Calculated properties

formula, space group, case, method, remark, substitution energy [eV]
HfN₆NbZr₄, "P3m1, no. 156", "sulfur atom occupying a nitrogen lattice site (S_N) (site 5 of 6), 1-in-18 replacement", SevenNet-0 (machine-learned potential), doubtful, 1.35
Ba₃LaO₉Sn₂, "P-3m1, no. 164", "gallium atom occupying a tin lattice site (Ga_Sn), 1-in-4 replacement", vdW-DF2, doubtful: it includes the strain energy of another functional's geometry, 1.42
Ru2Al3, I4/mmm, "Bi substituting for Al (next to 6 Al and 8 Ru), 1 in 15", r2SCAN+SOC, -, 3.22
NbSnS3Se, P3m1, "As substituting for S (site 6 of 6), 1 in 18", SevenNet-0 (machine-learned potential), doubtful: it includes the strain energy of another functional's geometry, 1.05
AsPd₂PtSr, "C2/m, no. 12", "barium atom occupying a strontium lattice site (Ba_Sr), 1-in-6 replacement", PET-OMat-S (machine-learned potential), -, 0.35
AlTiNbO6, Cc, "Ge substituting for Al, 1 in 4", DFT (PBEsol), -, 4.13
SrIrZnSn, R3m, "Sb substituting for Sn, 1 in 8", HSE06 hybrid DFT, doubtful, -0.51
Ga₂GeO₅, "Pnnm, no. 58", "cadmium atom occupying a gallium lattice site (Cd_Ga) (6-fold site), 1-in-8 replacement", GAM, -, 3.78
ZrTi2TaN4, P2/m, "Sn substituting for Zr, 1 in 4", DFT-LDA, doubtful: it includes the strain energy of another functional's geometry, 6.90
As₂BaP, "C2/m, no. 12", "silicon atom occupying a phosphorus lattice site (Si_P), 1-in-8 replacement", rev-vdW-DF2, doubtful: it includes the strain energy of another functional's geometry, 0.77
KRbS₄Sc₂, "P-6m2, no. 187", "calcium atom occupying a scandium lattice site (Ca_Sc), 1-in-8 replacement", PET-OMat-S (machine-learned potential), -, 1.60
Mg₃Pb₅S₈, "Amm2, no. 38", "gallium atom occupying a magnesium lattice site (Ga_Mg) (site 1 of 2), 1-in-6 replacement", r2SCAN meta-GGA, -, 2.76
CaO₄Sn₂, "Imma, no. 74", "germanium atom occupying a tin lattice site (Ge_Sn) (6-fold site), 1-in-8 replacement", HSE06 hybrid DFT, -, 0.06
GeSi₁₀Sn, "Pmm2, no. 25", "phosphorus atom occupying a silicon lattice site (P_Si) (site 8 of 10), 1-in-20 replacement", DFT-LDA, doubtful: it includes the strain energy of another functional's geometry, 0.06
Pd₃V₂, "I4/mmm, no. 139", "nickel atom occupying a palladium lattice site (Ni_Pd) (next to 4 Pd and 8 V), 1-in-15 replacement", HSE06 hybrid DFT, doubtful: it includes the strain energy of another functional's geometry, 0.39
InNi₄Pd, "F-43m, no. 216", "lead atom occupying an indium lattice site (Pb_In), 1-in-4 replacement", r2SCAN+SOC, doubtful, 1.30
platinum sesquisulfide, "C2/m, no. 12", "phosphorus atom occupying a sulfur lattice site (P_S) (site 3 of 3), 1-in-18 replacement", r2SCAN meta-GGA, doubtful: it includes the strain energy of another functional's geometry, 0.08
PbSnSTe, P-1, "I substituting for Te (next to 4 Pb and 2 Sn), 1 in 8", r2SCAN meta-GGA, doubtful: it includes the strain energy of another functional's geometry, 0.05
Ag₂Al₇La₂Sr, "C2/m, no. 12", "cadmium atom occupying a silver lattice site (Cd_Ag), 1-in-6 replacement", SG4, doubtful: it includes the strain energy of another functional's geometry, 0.25
C₃GeSi₃Sn, "Pm, no. 6", "antimony atom occupying a tin lattice site (Sb_Sn), 1-in-4 replacement", HSE06 hybrid DFT, doubtful: it includes the strain energy of another functional's geometry, 1.40
stannite-type Cu₂HgSiTe₄, -, "ruthenium atom occupying a mercury lattice site (Ru_Hg), 1-in-4 replacement", SevenNet-l3i5+D3(BJ) (machine-learned potential), -, 1.08
alpha-zinc orthovanadate, -, "tellurium atom occupying a vanadium lattice site (Te_V), 1-in-4 replacement", optB86b-vdW, doubtful: it includes the strain energy of another functional's geometry, 6.27
Ni6HfGe4, P-6m2, "Fe substituting for Ni (11-fold site), 1 in 18", r2SCAN+rVV10, "doubtful: a missing or small moment may come from starting with too little spin, or none", 0.90
Al₇GaLa₂, "P4mm, no. 99", "yttrium atom occupying a lanthanum lattice site (Y_La) (next to 12 Al and 4 Ga), 1-in-8 replacement", HSE06 hybrid DFT, -, 0.69